DFT results

formula  space group  theory  result
KCaMoF6  P-31c  r²SCAN+U  T_Curie 0.46 K; mean-field critical temperature 0.58 K; paramagnetic Curie temperature θ_p 0.58 K; energy width of the spin-wave spectrum 0.13 meV; quadratic spin-wave dispersion coefficient 0.62 meV Å²; exchange stiffness coefficient 0.00 pJ/m
In2SnI8  No. 12  r²SCAN+rVV10  per-atom electron population of the occupied In(5s) states 1.1; indium 5s band centre (filled states only, valence band top at zero) -6.23 eV; per-atom electron population of the occupied In(5p) states 1.6; per-atom electron population of the occupied Sn(5s) states 2.0; tin 5s band centre (filled states only, valence band top at zero) -5.32 eV; per-atom electron population of the occupied Sn(5p) states 1.7
Ti5Ir6In  No. 65  r²SCAN  computed energy gap including spin-orbit interaction 0.00 eV
KAc2NbO6  No. 12  HSE  computed band gap E_g 5.18 eV